Compound, Space group, Functional, Remark, Result
ScInNb2O8, P2, HSE, -, computed band gap 4.86 eV
As2 Ga5 P3, Imm2, PET-OMAD-S (machine-learned potential), -, elastic Debye temperature 358.2 K
NbCo2Cu, P4/mmm, SevenNet-0 (machine-learned potential), doubtful: it relaxed to a cell whose proportions differ from the given one's by over 8%, lowest optical phonon at the zone centre (negative if imaginary) 88.60 cm⁻¹
titanium tungsten boride (TiWB₂), Amm2, HSE, -, volume 10.1 Å³/atom